DFT results

DFT-HSE06 gives an O vacancy near the interface of Al2O3 on Si(001) (6.7 Å into the amorphous Al2O3 from interface 1, the upper (001) face of Si against Al2O3, at a site bonded to 3 Al) (remark: one site in one model) a net spin moment (charge state 0) of 0.00 μB and a shortest distance across the vacancy, Al-Al (charge state 0) of 2.46 Å.